crystal & space group & case & method & remark & result & lab value \\
\hline
Ni$_2$GaGe$_3$ & P$\bar{4}$m2, #115 & interstitial H & r²SCAN & - & difference in total cell magnetic moment (with minus without one interstitial H atom) 0.00 μB & - \\
Mn$_2$Au$_2$OS$_3$ & P$\bar{6}$m2, #187 & - & r²SCAN & the magnetic order is undecided & net magnetization 0.00 μB per atom & - \\
NbWB (041) & Cmcm, #63 & - & r²SCAN & - & surface formation energy 3.58 J/m^2 & - \\
Cu$_3$AuSn & P2$_1$3, #198 & interstitial H & r²SCAN & - & binding energy of an extra hydrogen atom to the host lattice 0.14 eV; volume change on inserting one H atom 2.5 Å³; difference in total cell magnetic moment (with minus without one interstitial H atom) 0.00 μB & - \\
RhVO4 & Cmcm & (011) surface & r²SCAN & - & surface formation energy 1.27 J/m^2 & - \\
Pd$_2$PtAl$_6$ & P1, #1 & - & r²SCAN & - & net magnetization 0.00 μB per atom & - \\
Re23OsAl24Si24 & Amm2 & - & r²SCAN & - & average volume per atom 13.4 Å3/atom & - \\
chalcopyrite ZnSiP$_2$ & - & - & HSE & - & calculated direct band gap 1.96 eV & smallest direct gap = 3.03 eV (80 K, thermoreflection) \\
As$_{15}$Te$_2$S$_{16}$Br$_{15}$ (10$\bar{1}$) & P1, #1 & - & r²SCAN+rVV10 & may be polar & surface formation energy 0.23 J/m^2 & - \\
GaNa$_{2}$ScSe$_{4}$ & P2/m & elements: metals & HSE & - & energy cost of the most favourable interchange of two atoms of different species 1.08 eV & - \\
BeGaB$_3$O$_7$ (102) & Pnna, #52 & - & r²SCAN & - & surface formation energy 1.38 J/m^2 & - \\
Zr$_5$Pt$_2$In$_4$ (010) & Pbam, #55 & - & r²SCAN & - & surface formation energy 1.47 J/m^2 & - \\
MgTi$_4$VC$_4$N$_2$ & P$\bar{3}$m1, #164 & - & r²SCAN & - & calculated density 4.81 g/cm³; E$_{compound}$ − E$_{competing}$ phases 27 meV per atom; total DOS at the Fermi energy 0.17 per eV per atom & - \\
InAlWO6 & P321 & - & DD-RSH-CAM with spin-orbit coupling & - & offset of the lowest direct gap above the band gap calculated with DD-RSH-CAM 0.00 eV & - \\
Pd$_2$PtCu$_4$ & P$\bar{1}$, #2 & - & r²SCAN & - & fluorine adsorption energy calculated with the r²SCAN functional -0.24 eV & - \\
Mn$_4$MoN$_5$ & I4/m, #87 & - & r²SCAN & - & average volume per atom 9.5 Å3/atom & - \\